Computed values

An O atom (bonded to 3 In; 3.27 Å from the defect) at an O vacancy holding two H (charge 0; as two H on metals; the missing O was bonded to 2 In and 1 Zn; nearest metals In at 2.1 Å, In at 2.5 Å, Zn at 2.5 Å, Zn at 2.6 Å and Zn at 3.7 Å) in InGaZnO₄ (amorphous, low density, 4.75 g/cm³) was studied in HSE06 on r2SCAN geometries (remark: such values missed their lab check; a learned potential made the glass), where its oxygen-17 quadrupolar coupling C_Q equals 5.64 MHz.